Simulation summary

PBEsol predicts that cubic Be$_{4}$S$_{3}$O in P$\bar{4}$3m, cubic has a largest normal-mode wavenumber at the simulation cell's Brillouin-zone center of 702.5 cm-1 and a formation energy referenced to the F$\bar{4}$3m phases of BeS and BeO of 175.8 meV atom⁻¹.

HSE06 gives YZr2NbO8 in I-4 a theoretical energy gap of 5.00 eV.

PET-OMAD-S (machine-learned potential) gives orthorhombic intermetallic Y$_{2}$InSn in Amm2, orthorhombic a softest optical mode frequency at q = 0 (negative if unstable) of 65.28 cm-1.

r2SCAN predicts that orthorhombic Ga$_{2}$BAs$_{2}$Sb in Imm2, orthorhombic has an electron effective mass m* of 0.18 m0.

PBEsol+U+SOC predicts that EuFeGe3 in I4mm has a DOS within ~0.2 eV of E$_{F}$ of 0.732 states/eV per atom, a maximum atom-resolved spin moment of 6.630 Bohr magnetons and a max. abs. orbital moment on a single atom of 0.103 Bohr magnetons.

PBEsol predicts that orthorhombic In$_{2}$S$_{3}$ (indium sulfide) in Imm2, orthorhombic (uniaxial [100] strain of +1%) has a softest optical mode frequency at q = 0 (negative if unstable) of 38.97 cm-1.

r2SCAN predicts that tetragonal SrMgSi$_{3}$ (strontium magnesium silicide) in I$\bar{4}$m2, tetragonal (with the lattice vectors of SrMgAl$_{3}$) has a mean nearest-neighbour distance of 2.863 Å and a mean radius of the first coordination shell around the silicon site of 2.728 Å.

HISS predicts that orthorhombic intermetallic W$_{3}$Mo in Cmmm, orthorhombic has a V/N of 15.6 Å³ per atom.

HSE06 predicts that R-Nb$_{2}$O$_{5}$ in C2/m, monoclinic (uniaxial [010] strain of -2%) has a theoretical energy gap of 3.81 eV. In the lab, unstrained Nb2O5 (U3O8 type) shows a band gap of 3.3 eV.

PET-MAD-S 1.6 (machine-learned potential) predicts that hexagonal Ti$_{2}$W$_{3}$N$_{5}$ (titanium tungsten nitride) in P$\bar{6}$m2, hexagonal has a ΔE$_{f}$ of -0.99 eV atom⁻¹.

PBE0 predicts that triclinic Al$_{4}$Se$_{5}$S in P1, triclinic has a K$_{0}$ of 32 GPa.

PBEsol predicts that trigonal intermetallic Ru$_{2}$Ni in P$\bar{3}$m1, trigonal has an electron-phonon resistivity at 300 K of 14.5 micro-ohm cm.

GFN1-xTB (tight binding) predicts that Al2PAs in P-4m2 (-2% biaxial strain in the (110) plane) has a V/N of 21.1 Å³ per atom.

r2SCAN gives SnSiP2 in I-42d (on the lattice of ZnSiP2) a mean nearest-neighbour distance of 2.230 Å and a mean distance between the tin site and the 4 closest atoms of 2.509 Å.

HSE06 gives tetragonal CsRbNa$_{2}$S$_{2}$ (cesium rubidium sodium sulfide) in P4mm, tetragonal a V/N of 29.4 Å³ per atom.

PBEsol predicts that rhombohedral intermetallic Sr$_{2}$AgCu in R3m, rhombohedral has a theoretical energy gap of 0.00 eV.